Computed values

HSE06 on r2SCAN geometries gives aluminum on the silicon sublattice at the C-core 30° Shockley partial dislocation in silicon carbide (F4̄3m, #216) (Burgers vector 1/6⟨112⟩, line along ⟨110⟩, glide plane (111), core structure: glide set, with its core atoms paired along the line, one defect per 12.3 Å of line) (remark: not checked against measurements) a thermodynamically stable defect charge state at the core, midgap Fermi level of -1 e and a lowest-formation-energy charge state in the bulk crystal, EF at midgap of -1 e.